Simulation summary

Formula & System & Functional & Remark & N 1s BE (vs. E$_{vac}$ of the adsorbate-free surface, one-point calibration to experiment) [eV] & N 1s BE shift from the substrate signal [eV] \\
\hline
amorphous Si$_{3}$N$_{4}$ surface with 4.3 NH$_{2}$ and 4.3 NH groups per nm² & N atom (bonded to 2 C, and to Si of the surface) of intact adsorbed pyridine, surface coverage 0.86 nm⁻² & PBEsol ΔSCF on r²SCAN+rVV10 geometries & its lab check passed, but had no case like this; one small patch, and a learned potential made the glass; the surface is metastable, as it has a lower form; less sure, as electrons probably drifted into a level that the hole pulls down & 404.18 & 3.02 \\